Calculated properties

gaseous Co(CO)(NO)(py), name: carbonyl(nitrosyl)(pyridine)cobalt
functional: ωB97M-V//ωB97X-D3(BJ)
remark: spin-contaminated
C 2p share of the extra electron's orbital in the relaxed anion: 68 %
N 2p share of the extra electron's orbital in the relaxed anion: 22 %
Co 3d share of the extra electron's orbital in the relaxed anion: 5 %
share of the extra electron's orbital in the relaxed anion that lies outside the free atoms' occupied shells: 4 %
root-mean-square radius of the extra electron's orbital in the relaxed anion: 2.1 Å